| formula | symmetry | theory | N(E) within ~0.4 eV of E_F [states/eV per atom] | spin polarization near the Fermi level [%] | largest local magnetic moment (spin contribution) [Bohr magnetons] |
|---|---|---|---|---|---|
| TiNbO4 | Pnc2 | r²SCAN | 0.440 | 77.15 | 0.510 |
| orthorhombic NiFe3Si2 | Amm2, no. 38 | GGA-PBE | 0.792 | -27.64 | 1.827 |